Calculated properties

At the LDA level, Ge2Sb2S5 (Cm) shows a volume of 21.9 Å3/atom.

According to PW91, the (11-20) face of ordered GaP0.5Sb0.5 (#156) (d_slab = 4.1 Å) (remark: doubtful: it includes the strain energy of another functional's geometry) has a γ_surf of 0.34 J/m2.

According to PBE, SnGeSb2Te2Se3 (#8) has an alloy formation enthalpy from the Cm parent compounds SnGeSb2Te5 and SnGeSb2Se5 of 5.199 meV per atom.

At the rVV10 level, the (100) surface of HfO2 (P42/nmc) (7.2 Å film) shows an E_vac − E_CBM of 2.40 eV. In the lab, HfO2 (phase not stated) shows an electron affinity of 2.7 eV.

According to revPBE, delta-WN (P-6m2) (remark: doubtful: it includes the strain energy of another functional's geometry) has a ΔHf of -0.11 eV per atom. In the lab, it shows a formation enthalpy of -24.5 kJ/mol (δ, WC-type, 298 K).

According to PBEsol, TaNb5N6 (Pmm2) has a length of lattice vector a of 2.930 Å, a length of lattice vector b of 8.563 Å and a unit-cell parameter c of 5.073 Å.

According to PET-MAD-S 1.6 (machine-learned potential), B1 InN has a Hill shear modulus of 105.4 GPa, a Hill Young's modulus EH of 266.0 GPa, an elastic constant C11 of 283.9 GPa, an elastic constant C12 of 136.8 GPa, an elastic constant C44 of 134.2 GPa and a νH of 0.262.

According to PBEsol, niobium on the tantalum site in TaMoN2 (#187) (sublattice concentration 1/9) has a substitution energy of -0.15 eV.

According to r2SCAN, SnGe2O6 (C2) has a ΔHf of -1.69 eV per atom.

According to PBEsol+D3, BaSeS3 (P21/m) has an effective mass of electrons of 0.40 m_e.

According to PBEsol, Cu2GaScO4 (#164) has a length of lattice vector a of 3.092 Å and a unit-cell parameter c of 11.39 Å.

At the SevenNet-l3i5 (machine-learned potential) level, bismuth on the silicon site (next to 3 Co and 6 Ti) in TiCoSi (#157) (sublattice concentration 1/9) shows a substitution energy of 2.68 eV.